Calculated properties

Formula	Symmetry	Case	Method	Remark	Result	observed
Fe₄TeSe₃S₄	Cm	-	mBEEF	-	volume 15.5 Å³/atom	-
AlCu₂Ni₃	C2/m	-	HSE06	doubtful	volume 11.2 Å³/atom	-
2H-SiC	P63mc	Pb substituting for Si, 6.25% Pb	r²SCAN	-	calculated widest gap near the Fermi level 2.689 eV; calculated gap between filled and empty levels 2.689 eV	undoped SiC (2H, P63mc): band gap = 3.3 eV
UBi2O6	P-3m1	(11-20) surface, 5.8 Å film	r²SCAN	-	surface energy 0.45 J/m2	-